First-principles data

Crystal  System  Functional  Remark  Result
initially bare tetragonal SrTiO3(001), TiO2-ended, after adsorbing 14.9 HF per nm²  reaction HF(g) → HF(surface, split or whole), 1.21 nm² cell  HSE06//r2SCAN+rVV10  not checked against measurements; a rebuilt layer, which a real surface needn't reach  mean reaction energy (from zero up to this coverage) -1.28 eV; mean reaction energy (from 9.9 per nm² up to this coverage) -0.85 eV
initially unpassivated silicon (111), 2×2 adatom model with rest atoms, after adsorbing 5.2 bromine atoms per nm²  reaction Br(g) → Br(surface), surface area of 1.53 nm² per cell  RPBE//r2SCAN+rVV10  r2SCAN+rVV10 missed its lab check on metals; a rebuilt layer, which a real surface needn't reach  mean reaction energy (from zero up to this coverage) -2.99 eV
4H-SiC(000$\bar{1}$) slab whose top C atoms each carry one H, after adsorbing 12.2 O per nm²  reaction H2O(g) → O(surface) + H2(g), surface area of 0.98 nm² per cell  RPBE//r2SCAN+rVV10  r2SCAN+rVV10 missed its lab check on metals; a rebuilt layer, which a real surface needn't reach; on the hexagonally stacked one of this polytype's two terraces  mean reaction energy (from zero up to this coverage) -0.26 eV
(0001)-oriented GaN with NH$_2$ (θ = 0.75) and NH$_3$ (θ = 0.25) on separate top Ga atoms, after Cl-for-NH$_2$ substitution at an areal density of 5.7 × 10¹⁴ cm⁻²  reaction NH2(surface) + HCl(g) → Cl(surface) + NH3(g), surface area of 1.05 nm² per cell  RPBE//r2SCAN+rVV10  not checked against measurements; the polar slab has an unscreened field  mean reaction energy (from zero up to this coverage) -0.92 eV; mean reaction energy (from 2.9 per nm² up to this coverage) -0.75 eV